1. CoFe2Mn (R3m), (0001) biaxial strain, ε = -0.5%: GGA-PBE (remark: doubtful) computed band-gap energy 0.00 eV
2. Sb2SeTe2, 2D form, uniaxially strained by -0.5% along a shortest lattice vector: PBE+D3(BJ)+SOC (remark: doubtful) valence band maximum below the vacuum level 5.32 eV
3. iridium monosilicide (P2_13): GGA-PBEsol ρ_calc 13.84 g/cm^3, average nearest-neighbor distance ⟨d_NN⟩ 2.468 Å, cell parameter a 4.729 Å, mean distance d_avg of the 13 nearest atoms from the Ir site 2.723 Å [experiment: IrSi (Pnma): density 13.1 g/cm³]
4. FeMnSSe (R3m), under biaxial strain of +2.4% in the (10-10) plane, other dimensions fixed: vdW-DF magnetization M 1.26 μB/atom
5. GeO8Zr3 (Pmmm): LAK computed lowest direct bandgap 2.000 eV
6. C2SiZr (P6_3mc): PBE0 computed lowest direct bandgap 2.254 eV
7. GeSi2 (C2/m), +2.4% uniaxial strain along [100]: Tersoff (force field) (remark: without LO-TO splitting) highest optical phonon frequency at Γ 513 cm⁻¹
8. TaW (P2/m): PET-OMAD-S (machine-learned potential) volume 16.6 Å^3/atom